First-principles data

Crystal  Symmetry  Case  Functional  Remark  E_f [eV]
RbHgTlCl6  P312  neutral Li interstitial, 27-atom cell, chemical potentials of the pure elements  r²SCAN+D3(BJ)-ATM  -  -2.29
TaNb3N4  Amm2  neutral N vacancy (next to 4 Nb and 2 Ta), 24-atom cell, from the pure elements  DFT-HSE06  doubtful: it includes the strain energy of another functional's geometry  4.96
CaNbSi2O7  C2  neutral Si vacancy, 33-atom cell, chemical potentials of the pure elements  DFT-r2SCAN  -  4.12
AuBiAs  P2_13  neutral Au antisite on the Bi site, 24-atom cell, chemical potentials of the pure elements  DFT-PBEsol  -  1.01
ZrPd3Ge3Si  Pm  neutral Si antisite on the Ge site (next to 4 Ge, 5 Pd and 1 Zr), 32-atom cell, chemical potentials of the pure elements  PET-MAD-S 1.6 (machine-learned potential)  doubtful: it relaxed to a cell whose proportions differ from the given one's by over 8%  -0.11
Ag14GaGe  Amm2  neutral N interstitial, 32-atom cell, chemical potentials of the pure elements  DFT-r2SCAN  -  1.85
Nb3CN2  P-6m2  neutral C vacancy, 48-atom cell, chemical potentials of the pure elements  PET-OMAD-S (machine-learned potential)  -  1.71
Ti4CoBi2  C2/c  neutral Co vacancy, 28-atom cell, chemical potentials of the pure elements  DFT-HSE06  doubtful: it includes the strain energy of another functional's geometry  2.41
Ni6InSb  P4/mmm  neutral Ni vacancy (next to 8 Ni and 4 Sb), 32-atom cell, chemical potentials of the pure elements  DFT-HSE06  doubtful: it includes the strain energy of another functional's geometry  0.84
Ni2SnSb  P-6m2  neutral Ni vacancy, 32-atom cell, chemical potentials of the pure elements  DFT-HSE06  doubtful: it includes the strain energy of another functional's geometry  1.03
ordered GaP0.6As0.4  Imm2  neutral P vacancy (site 2 of 2), 50-atom cell, chemical potentials of the pure elements  DFT-r2SCAN  -  3.87
Cs5CuO2Te  P4/mmm  neutral O vacancy, 36-atom cell, from the pure elements  r²SCAN+D3(BJ)  -  4.66
AsOF  Pna2_1  neutral O vacancy, 24-atom cell, chemical potentials of the pure elements  DFT (LDA)  doubtful: it includes the strain energy of another functional's geometry  3.54
Hg5ZnS6  P3m1  neutral S vacancy (site 2 of 6), 36-atom cell, from the pure elements  AM05  doubtful: it includes the strain energy of another functional's geometry  1.92
ordered Cd0.625Hg0.375Se0.75Te0.25  P1  neutral Cd vacancy (site 4 of 5), 32-atom cell, chemical potentials of the pure elements  DFT-r2SCAN  -  3.18
Mg2RhBiO6  R3  neutral Mg vacancy (site 2 of 2), 40-atom cell, from the pure elements  DFT-PBEsol  -  6.38
BaGaAl  P4/nmm  neutral Ga vacancy, 24-atom cell, chemical potentials of the pure elements  DFT-HSE06  doubtful: it includes the strain energy of another functional's geometry  2.14
Ba2MgCu2  P4/mbm  neutral Cu vacancy, 40-atom cell, from the pure elements  PET-OMat-S (machine-learned potential)  doubtful: the cells may differ in a second way, such as a distortion that only some of them made, so their differences needn't come from the stated change  -0.06
Pt2CuGa3  R-3c  neutral Cu-on-Ga antisite, 24-atom cell, from the pure elements  DFT-PBEsol  -  1.37
Ba3Sc2Cu2O5S2  I4/mmm  neutral Sc antisite on the Cu site, 28-atom cell, chemical potentials of the pure elements  DFT-PBEsol  -  -0.01
Ti4Rh3  R-3  neutral Ti vacancy (next to 7 Rh and 1 Ti), 28-atom cell, Rh-rich  PET-MAD-S 1.6 (machine-learned potential)  -  0.47
Ni3AgCu2Sn2  P-4m2  neutral Ag antisite on the Cu site, 32-atom cell, chemical potentials of the pure elements  r²SCAN+rVV10  -  0.44
Ti5Co6Cu  C2/m  neutral Ti vacancy (site 1 of 3), 24-atom cell, chemical potentials of the pure elements  DFT-PBEsol  -  2.62
NiTeS2  R-3m  neutral S vacancy, 28-atom cell, chemical potentials of the pure elements  DFT-HSE06  doubtful: it includes the strain energy of another functional's geometry  -1.89